DFT results

isolated K⁰–Nb⁰ atom pair, lowest electronic state found by scalar-relativistic r²SCAN -> gap from the lowest to the next electron configuration found with the atoms 1.3 Å apart 1 eV, gap from the lowest to the next electron configuration found with the atoms 1.8 Å apart 0.46 eV, gap from the lowest to the next electron configuration found with the atoms 2 Å apart 0.07 eV, gap from the lowest to the next electron configuration found with the atoms 2.2 Å apart 0.47 eV, gap from the lowest to the next electron configuration found with the atoms 2.4 Å apart 0.54 eV, gap from the lowest to the next electron configuration found with the atoms 2.6 Å apart 0.40 eV
isolated C⁰–Os⁰ atom pair, lowest electronic state found by scalar-relativistic r²SCAN -> gap from the lowest to the next electron configuration found with the atoms 0.9 Å apart 0.63 eV, gap from the lowest to the next electron configuration found with the atoms 1 Å apart 0.04 eV, gap from the lowest to the next electron configuration found with the atoms 1.1 Å apart 0.44 eV, gap from the lowest to the next electron configuration found with the atoms 1.2 Å apart 0.30 eV, gap from the lowest to the next electron configuration found with the atoms 1.3 Å apart 0.35 eV, gap from the lowest to the next electron configuration found with the atoms 1.4 Å apart 0.35 eV
isolated Ge⁰–Xe⁰ atom pair, lowest electronic state found by scalar-relativistic r²SCAN -> gap from the lowest to the next electron configuration found with the atoms 0.3 Å apart 0.05 eV, gap from the lowest to the next electron configuration found with the atoms 0.35 Å apart 0.65 eV, gap from the lowest to the next electron configuration found with the atoms 0.4 Å apart 0.62 eV, gap from the lowest to the next electron configuration found with the atoms 0.45 Å apart 0.09 eV, gap from the lowest to the next electron configuration found with the atoms 0.6 Å apart 0.45 eV, gap from the lowest to the next electron configuration found with the atoms 0.7 Å apart 0.16 eV
isolated Ne⁰–Sr⁰ atom pair, lowest electronic state found by scalar-relativistic r²SCAN -> gap from the lowest to the next electron configuration found with the atoms 0.25 Å apart 0.56 eV, gap from the lowest to the next electron configuration found with the atoms 0.3 Å apart 0.59 eV, gap from the lowest to the next electron configuration found with the atoms 0.35 Å apart 0.85 eV, gap from the lowest to the next electron configuration found with the atoms 0.4 Å apart 0.84 eV, gap from the lowest to the next electron configuration found with the atoms 0.45 Å apart 0.83 eV, gap from the lowest to the next electron configuration found with the atoms 0.5 Å apart 0.82 eV
isolated F⁰–Zr⁰ atom pair, lowest electronic state found by scalar-relativistic r²SCAN -> gap from the lowest to the next electron configuration found with the atoms 1.2 Å apart 0.09 eV, gap from the lowest to the next electron configuration found with the atoms 1.3 Å apart 0.02 eV, gap from the lowest to the next electron configuration found with the atoms 1.4 Å apart 0.04 eV, gap from the lowest to the next electron configuration found with the atoms 1.6 Å apart 0.07 eV
isolated Al⁰–Cs⁰ atom pair, lowest electronic state found by scalar-relativistic r²SCAN -> gap from the lowest to the next electron configuration found with the atoms 0.6 Å apart 0.30 eV, gap from the lowest to the next electron configuration found with the atoms 0.7 Å apart 0.03 eV, gap from the lowest to the next electron configuration found with the atoms 0.8 Å apart 0.03 eV, gap from the lowest to the next electron configuration found with the atoms 0.9 Å apart 0.16 eV, gap from the lowest to the next electron configuration found with the atoms 1 Å apart 0.03 eV, gap from the lowest to the next electron configuration found with the atoms 1.1 Å apart 0.27 eV
isolated Al⁰–Zr⁰ atom pair, lowest electronic state found by scalar-relativistic r²SCAN -> gap from the lowest to the next electron configuration found with the atoms 1 Å apart 0.06 eV, gap from the lowest to the next electron configuration found with the atoms 1.1 Å apart 0.16 eV, gap from the lowest to the next electron configuration found with the atoms 1.2 Å apart 0.57 eV, gap from the lowest to the next electron configuration found with the atoms 1.3 Å apart 0.66 eV, gap from the lowest to the next electron configuration found with the atoms 1.4 Å apart 0.34 eV, gap from the lowest to the next electron configuration found with the atoms 1.5 Å apart 0.09 eV
isolated Ni⁰–Hg⁰ atom pair, lowest electronic state found by scalar-relativistic r²SCAN -> gap from the lowest to the next electron configuration found with the atoms 2 Å apart 0.11 eV, gap from the lowest to the next electron configuration found with the atoms 2.2 Å apart 0.14 eV, gap from the lowest to the next electron configuration found with the atoms 2.4 Å apart 0.13 eV
isolated S⁰–Sc⁰ atom pair, lowest electronic state found by scalar-relativistic r²SCAN -> gap from the lowest to the next electron configuration found with the atoms 0.15 Å apart 0.42 eV, gap from the lowest to the next electron configuration found with the atoms 0.2 Å apart 0.11 eV, gap from the lowest to the next electron configuration found with the atoms 0.25 Å apart 0.95 eV, gap from the lowest to the next electron configuration found with the atoms 0.35 Å apart 0.59 eV, gap from the lowest to the next electron configuration found with the atoms 0.4 Å apart 0.04 eV, gap from the lowest to the next electron configuration found with the atoms 0.45 Å apart 0.39 eV
isolated Mg⁰–Mn⁰ atom pair, lowest electronic state found by scalar-relativistic r²SCAN -> gap from the lowest to the next electron configuration found with the atoms 1.5 Å apart 0.64 eV, gap from the lowest to the next electron configuration found with the atoms 1.6 Å apart 0.41 eV, gap from the lowest to the next electron configuration found with the atoms 1.8 Å apart 0.08 eV, gap from the lowest to the next electron configuration found with the atoms 2 Å apart 0.54 eV, gap from the lowest to the next electron configuration found with the atoms 2.2 Å apart 0.42 eV, gap from the lowest to the next electron configuration found with the atoms 2.4 Å apart 0.20 eV
isolated Y⁰–Cs⁰ atom pair, lowest electronic state found by scalar-relativistic r²SCAN -> gap from the lowest to the next electron configuration found with the atoms 2 Å apart 0.15 eV, gap from the lowest to the next electron configuration found with the atoms 2.2 Å apart 0.36 eV, gap from the lowest to the next electron configuration found with the atoms 2.4 Å apart 0.44 eV, gap from the lowest to the next electron configuration found with the atoms 2.6 Å apart 0.57 eV, gap from the lowest to the next electron configuration found with the atoms 2.8 Å apart 0.54 eV, gap from the lowest to the next electron configuration found with the atoms 3 Å apart 0.48 eV
isolated Fe⁰–Ru⁰ atom pair, lowest electronic state found by scalar-relativistic r²SCAN -> gap from the lowest to the next electron configuration found with the atoms 1.3 Å apart 0.21 eV, gap from the lowest to the next electron configuration found with the atoms 1.4 Å apart 0.23 eV, gap from the lowest to the next electron configuration found with the atoms 1.5 Å apart 0.01 eV, gap from the lowest to the next electron configuration found with the atoms 1.6 Å apart 0.32 eV, gap from the lowest to the next electron configuration found with the atoms 1.8 Å apart 0.34 eV, gap from the lowest to the next electron configuration found with the atoms 2 Å apart 0.43 eV
isolated Rh⁰–Hf⁰ atom pair, lowest electronic state found by scalar-relativistic r²SCAN -> gap from the lowest to the next electron configuration found with the atoms 0.4 Å apart 0.35 eV, gap from the lowest to the next electron configuration found with the atoms 0.45 Å apart 0.24 eV, gap from the lowest to the next electron configuration found with the atoms 0.5 Å apart 0.23 eV, gap from the lowest to the next electron configuration found with the atoms 0.6 Å apart 0.60 eV, gap from the lowest to the next electron configuration found with the atoms 0.7 Å apart 0.50 eV, gap from the lowest to the next electron configuration found with the atoms 0.8 Å apart 0.30 eV
isolated Sc⁰–Mn⁰ atom pair, lowest electronic state found by scalar-relativistic r²SCAN -> gap from the lowest to the next electron configuration found with the atoms 1.2 Å apart 0.67 eV, gap from the lowest to the next electron configuration found with the atoms 1.3 Å apart 0.02 eV, gap from the lowest to the next electron configuration found with the atoms 1.4 Å apart 0.17 eV, gap from the lowest to the next electron configuration found with the atoms 1.6 Å apart 0.25 eV, gap from the lowest to the next electron configuration found with the atoms 1.8 Å apart 0.48 eV, gap from the lowest to the next electron configuration found with the atoms 2 Å apart 0.33 eV
isolated Zr⁰–Te⁰ atom pair, lowest electronic state found by scalar-relativistic r²SCAN -> gap from the lowest to the next electron configuration found with the atoms 1.4 Å apart 0.06 eV, gap from the lowest to the next electron configuration found with the atoms 1.5 Å apart 0.41 eV, gap from the lowest to the next electron configuration found with the atoms 1.6 Å apart 0.24 eV, gap from the lowest to the next electron configuration found with the atoms 1.8 Å apart 0.52 eV, gap from the lowest to the next electron configuration found with the atoms 2 Å apart 0.50 eV, gap from the lowest to the next electron configuration found with the atoms 2.2 Å apart 0.63 eV
an isolated pair of neutral Mg and Ni atoms, lowest electronic state found by scalar-relativistic r²SCAN -> gap from the lowest to the next electron configuration found with the atoms 0.25 Å apart 0.82 eV, gap from the lowest to the next electron configuration found with the atoms 0.5 Å apart 0.90 eV, gap from the lowest to the next electron configuration found with the atoms 0.6 Å apart 0.41 eV, gap from the lowest to the next electron configuration found with the atoms 0.7 Å apart 0.09 eV, gap from the lowest to the next electron configuration found with the atoms 0.8 Å apart 0.25 eV, gap from the lowest to the next electron configuration found with the atoms 0.9 Å apart 0.07 eV
isolated F⁰–W⁰ atom pair, lowest electronic state found by scalar-relativistic r²SCAN -> gap from the lowest to the next electron configuration found with the atoms 0.6 Å apart 0.88 eV, gap from the lowest to the next electron configuration found with the atoms 0.9 Å apart 0.18 eV, gap from the lowest to the next electron configuration found with the atoms 1.3 Å apart 0.64 eV, gap from the lowest to the next electron configuration found with the atoms 1.4 Å apart 0.08 eV, gap from the lowest to the next electron configuration found with the atoms 1.5 Å apart 0.23 eV, gap from the lowest to the next electron configuration found with the atoms 1.6 Å apart 0.14 eV
isolated S⁰–Rh⁰ atom pair, lowest electronic state found by scalar-relativistic r²SCAN -> gap from the lowest to the next electron configuration found with the atoms 1.2 Å apart 0.70 eV, gap from the lowest to the next electron configuration found with the atoms 1.3 Å apart 0.32 eV, gap from the lowest to the next electron configuration found with the atoms 1.4 Å apart 0.15 eV, gap from the lowest to the next electron configuration found with the atoms 1.5 Å apart 0.14 eV, gap from the lowest to the next electron configuration found with the atoms 1.6 Å apart 0.22 eV, gap from the lowest to the next electron configuration found with the atoms 1.8 Å apart 0.47 eV
isolated Mn⁰–Te⁰ atom pair, lowest electronic state found by scalar-relativistic r²SCAN -> gap from the lowest to the next electron configuration found with the atoms 1.1 Å apart 0.54 eV, gap from the lowest to the next electron configuration found with the atoms 1.2 Å apart 0.47 eV, gap from the lowest to the next electron configuration found with the atoms 1.3 Å apart 0.08 eV, gap from the lowest to the next electron configuration found with the atoms 1.4 Å apart 0.49 eV, gap from the lowest to the next electron configuration found with the atoms 1.5 Å apart 0.30 eV, gap from the lowest to the next electron configuration found with the atoms 1.6 Å apart 0.49 eV
an isolated pair of neutral C and Fe atoms, lowest electronic state found by scalar-relativistic r²SCAN -> gap from the lowest to the next electron configuration found with the atoms 0.8 Å apart 0.28 eV, gap from the lowest to the next electron configuration found with the atoms 0.9 Å apart 0.28 eV, gap from the lowest to the next electron configuration found with the atoms 1 Å apart 0.69 eV, gap from the lowest to the next electron configuration found with the atoms 1.2 Å apart 0.71 eV, gap from the lowest to the next electron configuration found with the atoms 1.3 Å apart 0.24 eV, gap from the lowest to the next electron configuration found with the atoms 1.4 Å apart 0.84 eV
an isolated pair of neutral Au and Hg atoms, lowest electronic state found by scalar-relativistic r²SCAN -> gap from the lowest to the next electron configuration found with the atoms 0.45 Å apart 0.80 eV, gap from the lowest to the next electron configuration found with the atoms 0.5 Å apart 0.81 eV, gap from the lowest to the next electron configuration found with the atoms 0.6 Å apart 0.85 eV, gap from the lowest to the next electron configuration found with the atoms 1.1 Å apart 0.84 eV, gap from the lowest to the next electron configuration found with the atoms 1.2 Å apart 0.21 eV, gap from the lowest to the next electron configuration found with the atoms 1.4 Å apart 0.64 eV
isolated Si⁰–Ti⁰ atom pair, lowest electronic state found by scalar-relativistic r²SCAN -> gap from the lowest to the next electron configuration found with the atoms 1.5 Å apart 0.30 eV, gap from the lowest to the next electron configuration found with the atoms 1.6 Å apart 0.44 eV, gap from the lowest to the next electron configuration found with the atoms 1.8 Å apart 0.38 eV, gap from the lowest to the next electron configuration found with the atoms 2 Å apart 0.02 eV
isolated Tc⁰–Cs⁰ atom pair, lowest electronic state found by scalar-relativistic r²SCAN -> gap from the lowest to the next electron configuration found with the atoms 0.5 Å apart 0.23 eV, gap from the lowest to the next electron configuration found with the atoms 0.6 Å apart 0.37 eV, gap from the lowest to the next electron configuration found with the atoms 0.7 Å apart 0.42 eV, gap from the lowest to the next electron configuration found with the atoms 1.2 Å apart 0.06 eV, gap from the lowest to the next electron configuration found with the atoms 1.3 Å apart 0.82 eV, gap from the lowest to the next electron configuration found with the atoms 1.4 Å apart 0.20 eV
system of two uncharged Cs atoms in free space, lowest electronic state found by scalar-relativistic r²SCAN -> gap from the lowest to the next electron configuration found with the atoms 1.8 Å apart 0.21 eV, gap from the lowest to the next electron configuration found with the atoms 2.6 Å apart 0.80 eV, gap from the lowest to the next electron configuration found with the atoms 2.8 Å apart 0.61 eV, gap from the lowest to the next electron configuration found with the atoms 3 Å apart 0.50 eV, gap from the lowest to the next electron configuration found with the atoms 3.25 Å apart 0.45 eV, gap from the lowest to the next electron configuration found with the atoms 3.5 Å apart 0.46 eV
isolated In⁰–Re⁰ atom pair, lowest electronic state found by scalar-relativistic r²SCAN -> gap from the lowest to the next electron configuration found with the atoms 1 Å apart 0.30 eV, gap from the lowest to the next electron configuration found with the atoms 1.1 Å apart 0.32 eV, gap from the lowest to the next electron configuration found with the atoms 1.2 Å apart 0.11 eV, gap from the lowest to the next electron configuration found with the atoms 1.3 Å apart 0.08 eV, gap from the lowest to the next electron configuration found with the atoms 1.4 Å apart 0.65 eV, gap from the lowest to the next electron configuration found with the atoms 1.5 Å apart 0.47 eV
isolated C⁰–Pd⁰ atom pair, lowest electronic state found by scalar-relativistic r²SCAN -> gap from the lowest to the next electron configuration found with the atoms 0.2 Å apart 0.28 eV, gap from the lowest to the next electron configuration found with the atoms 0.25 Å apart 0.32 eV, gap from the lowest to the next electron configuration found with the atoms 0.3 Å apart 0.04 eV, gap from the lowest to the next electron configuration found with the atoms 0.35 Å apart 0.53 eV, gap from the lowest to the next electron configuration found with the atoms 0.4 Å apart 0.98 eV, gap from the lowest to the next electron configuration found with the atoms 0.5 Å apart 0.76 eV
an isolated pair of neutral Ru and I atoms, lowest electronic state found by scalar-relativistic r²SCAN -> gap from the lowest to the next electron configuration found with the atoms 1.1 Å apart 0.07 eV, gap from the lowest to the next electron configuration found with the atoms 1.2 Å apart 0.22 eV, gap from the lowest to the next electron configuration found with the atoms 1.3 Å apart 0.97 eV, gap from the lowest to the next electron configuration found with the atoms 1.4 Å apart 0.11 eV, gap from the lowest to the next electron configuration found with the atoms 1.5 Å apart 0.14 eV, gap from the lowest to the next electron configuration found with the atoms 1.6 Å apart 0.33 eV
an isolated pair of neutral Xe and Ta atoms, lowest electronic state found by scalar-relativistic r²SCAN -> gap from the lowest to the next electron configuration found with the atoms 2 Å apart 0.09 eV, gap from the lowest to the next electron configuration found with the atoms 2.2 Å apart 0.12 eV, gap from the lowest to the next electron configuration found with the atoms 2.4 Å apart 0.13 eV, gap from the lowest to the next electron configuration found with the atoms 2.6 Å apart 0.10 eV, gap from the lowest to the next electron configuration found with the atoms 2.8 Å apart 0.05 eV, gap from the lowest to the next electron configuration found with the atoms 3 Å apart 0.02 eV
an isolated pair of neutral Li atoms, lowest electronic state found by scalar-relativistic r²SCAN -> gap from the lowest to the next electron configuration found with the atoms 0.4 Å apart 0.27 eV, gap from the lowest to the next electron configuration found with the atoms 0.45 Å apart 0.10 eV, gap from the lowest to the next electron configuration found with the atoms 0.5 Å apart 0.02 eV, gap from the lowest to the next electron configuration found with the atoms 0.6 Å apart 0.21 eV, gap from the lowest to the next electron configuration found with the atoms 0.7 Å apart 0.31 eV, gap from the lowest to the next electron configuration found with the atoms 0.8 Å apart 0.36 eV
an isolated pair of neutral Mn and Os atoms, lowest electronic state found by scalar-relativistic r²SCAN -> gap from the lowest to the next electron configuration found with the atoms 0.3 Å apart 0.98 eV, gap from the lowest to the next electron configuration found with the atoms 0.4 Å apart 0.82 eV, gap from the lowest to the next electron configuration found with the atoms 0.45 Å apart 0.35 eV, gap from the lowest to the next electron configuration found with the atoms 0.5 Å apart 0.23 eV, gap from the lowest to the next electron configuration found with the atoms 0.6 Å apart 0.27 eV, gap from the lowest to the next electron configuration found with the atoms 0.7 Å apart 0.21 eV
isolated Ni⁰–Ge⁰ atom pair, lowest electronic state found by scalar-relativistic r²SCAN -> gap from the lowest to the next electron configuration found with the atoms 1.3 Å apart 0.05 eV, gap from the lowest to the next electron configuration found with the atoms 1.4 Å apart 0.27 eV, gap from the lowest to the next electron configuration found with the atoms 1.5 Å apart 0.49 eV, gap from the lowest to the next electron configuration found with the atoms 1.6 Å apart 0.64 eV, gap from the lowest to the next electron configuration found with the atoms 1.8 Å apart 0.75 eV, gap from the lowest to the next electron configuration found with the atoms 2 Å apart 0.49 eV
isolated H⁰–Ru⁰ atom pair, lowest electronic state found by scalar-relativistic r²SCAN -> gap from the lowest to the next electron configuration found with the atoms 1.2 Å apart 0.34 eV, gap from the lowest to the next electron configuration found with the atoms 1.3 Å apart 0.26 eV